Calculated properties

Within vdW-DF2, I at the Te position in GaSiTe$_4$ (space group I-4, tetragonal) (substituted fraction x = 1/20) is found to have a N(E) within ~0.4 eV of E$_F$ of 0.608 states/eV per atom.
Within SCAN, hexagonal niobium disilicide is found to have a N(E) within ~0.4 eV of E$_F$ of 0.308 states/eV per atom.
A neutral Ni vacancy (site 4 of 4) in TiMoNi$_4$Si$_9$ (space group Cm, monoclinic) (45-atom simulation cell) was studied in DFT (LDA), where its N(E) within ~0.4 eV of E$_F$ equals 0.439 states/eV per atom.
P at the Te position in TaWS$_2$Te$_2$ (space group P-6m2, hexagonal) (substituted fraction x = 1/8) was studied in vdW-DF2, where its N(E) within ~0.4 eV of E$_F$ equals 0.555 states/eV per atom.
CoAlSi (space group F-43m) was studied in DFT (PBEsol), where its N(E) within ~0.4 eV of E$_F$ equals 0.647 states/eV per atom.
Neutral H in an interstitial position in V$_3$AlC$_2$ (space group P6$_3$/mmc, hexagonal) (48-atom simulation cell) was studied in DFT (r2SCAN), where its N(E) within ~0.4 eV of E$_F$ equals 0.485 states/eV per atom.
Within DFT (PBEsol), a neutral Ni vacancy (next to 7 Si and 1 V) in V2CoNi2Si4 (space group P3m1) (36-atom cell) is found to have a N(E) within ~0.4 eV of E$_F$ of 0.754 states/eV per atom, a DOS spin polarization near E$_F$ of 13.02 %, a M$_{tot}$ per cell of 6.365 μ_B and a maximum local spin moment of 0.854 μ_B.
Cl at the O position (6-fold site) in orthorhombic lanthanum copper oxide (substituted fraction x = 1/16) was studied in DFT (PBEsol), where its N(E) within ~0.4 eV of E$_F$ equals 0.140 states/eV per atom.
Within WC, Pd at the Sn position in Ti$_2$Sn (space group P6$_3$/mmc, hexagonal) (25% Pd doping) is found to have a N(E) within ~0.4 eV of E$_F$ of 1.209 states/eV per atom.
TiAg$_4$ (space group Immm, orthorhombic) was studied in DFT (r2SCAN), where its N(E) within ~0.4 eV of E$_F$ equals 0.537 states/eV per atom, its polycrystalline shear modulus in the Voigt-Reuss-Hill approximation equals 37.77 GPa, its Hill Young's modulus E$_H$ equals 102.0 GPa, its Poisson's ratio ν$_H$ in the Hill approximation equals 0.350, its polycrystalline longitudinal sound velocity equals 4.180 km/s and its polycrystalline shear wave velocity equals 2.006 km/s.
A neutral Au vacancy (site 5 of 7) in Au$_{13}$Cu$_3$ (space group Amm2, orthorhombic) (32-atom simulation cell) was studied in r²SCAN+SOC, where its N(E) within ~0.4 eV of E$_F$ equals 0.280 states/eV per atom.
A neutral Pt vacancy in PtAl3 (space group Cmcm) (32-atom cell) was studied in DFT (r2SCAN), where its N(E) within ~0.4 eV of E$_F$ equals 0.270 states/eV per atom.
Within HISS, Sn at the Al position (10-fold site) in Fe$_3$Al$_4$ (space group C2/m, monoclinic) (8.33% Sn doping) is found to have a N(E) within ~0.4 eV of E$_F$ of 0.192 states/eV per atom, a DOS spin polarization near E$_F$ of -7.06 %, a M$_{tot}$ per cell of 20.6 μ_B and a maximum local spin moment of 2.758 μ_B.
Sb at the Ge position (site 4 of 4) in Y$_3$Fe$_2$Ge$_7$ (space group P2/m, monoclinic) (substituted fraction x = 1/14) was studied in r²SCAN+rVV10 (remark: doubtful: the average over energy may be far from the value at the Fermi level itself, and can even change the other way), where its N(E) within ~0.4 eV of E$_F$ equals 0.537 states/eV per atom.
Ta at the Hf position (13-fold site) in Hf$_3$Te$_2$ (space group I4/mmm, tetragonal) (substituted fraction x = 1/15) was studied in r²SCAN+D3(BJ), where its N(E) within ~0.4 eV of E$_F$ equals 0.485 states/eV per atom.
A neutral W vacancy (next to 6 Se) in TaW$_3$Se$_6$Te$_2$ (space group P-6m2, hexagonal) (36-atom simulation cell) was studied in TM, where its N(E) within ~0.4 eV of E$_F$ equals 0.531 states/eV per atom.